First-principles data

Compound, Space group, Case, Functional, Remark, Electron band mass [m₀]
AgTlGe2O6, "R-3, rhombohedral", -, SCAN, -, 0.30
spinel Sn3N4, Fd-3m, at 12 GPa, DFT-PBEsol, -, 0.14
GeSi2N4, "P2_1/m, monoclinic", +0.8% equibiaxial strain in (001), PBE+D3, doubtful, 0.50
Y2Al5BN8, "P3m1, trigonal", under 9 GPa pressure, DFT-PBE, -, 0.39
TiHfO4, "Cmmm, orthorhombic", +0.8% equibiaxial strain in (001), DFT-PBEsol, -, 0.96
SrGa2As2, "P2_1/c, monoclinic", -, PBE+D3(BJ), -, 0.32
In2AlAs3, "Pm, monoclinic", under uniaxial strain of -1.2% in the [100] direction, DFT-PBE, -, 0.03
AsAl2BN4, "Cm, monoclinic", under 4 GPa pressure, DFT-PBEsol, -, 1.04
Sc2GeHfO7, "Cm, monoclinic", -, DFT-PBE, -, 1.64
Ta3VO10, "Pm, monoclinic", -, vdW-DF-C09, doubtful, 2.83
Se3Cl2, "P2_1/c, monoclinic", under uniaxial strain of -1.2% in the [100] direction, DFT (LDA), doubtful, 1.03
SiGe5N8, "Pm, monoclinic", -0.8% equibiaxial strain in (001), DFT (r2SCAN), -, 0.30
FeGa3, "P4_2/mnm, tetragonal", with the lattice vectors of OsGa3, DFT (r2SCAN), doubtful, 1.81
BaPbHf2O6, "Cm, monoclinic", -, DFT (r2SCAN), -, 0.92
Li3AlH6, R-3, +3% uniaxial strain along [0001], MS2, -, 0.64
SrPbTiSnO6, "P4_2/mmc, tetragonal", -, DFT-PBE, -, 0.37
2H-MoTe2, "P6_3/mmc, hexagonal", +1.5% equibiaxial strain in (0001), DFT (LDA), -, 0.53
rhombohedral CsGeBr3, R3m, +2.25% shear strain between [0001] and [11-20], r²SCAN+D3(BJ), -, 0.13
Ba2TiSnO6, "P4/mmm, tetragonal", -, SCAN, -, 0.39
KLaZr2O6, "I-42m, tetragonal", +1.6% equibiaxial strain in (001), revTPSS, -, 1.43
SbB2N3, P-3m1, -, DFT (LDA), -, 0.39
AlB3N4, "Pmm2, orthorhombic", under 6 GPa pressure, GLLB-SC, -, 0.99
Ca2HfSnO6, "Pmm2, orthorhombic", -, RPBE, -, 0.39
HfZr3S8, "I-42m, tetragonal", -, DFT-PBEsol, -, 0.25